Crystal & Space group & Functional & Energy of mixing from Ga3Al2P5 and In3Al2P5 in the Cm structure [meV/atom] \\
\hline
In2GaAl2P5 & Cm & MACE-MPA-0+D3(BJ) (machine-learned potential) & 10.95 \\